Computed values

| Crystal | Space group | Case | Theory | a-axis length [Å] | c [Å] | Average bond length at the dopant site (4 nearest neighbors) [Å] | per-atom volume change ΔV/V0 [%] |
|---|---|---|---|---|---|---|---|
| chalcopyrite CuInSe2 | I-42d | Ru substituting for In, 1 in 8 | r2SCAN | 5.788 | 11.50 | 2.425 | -2.031 |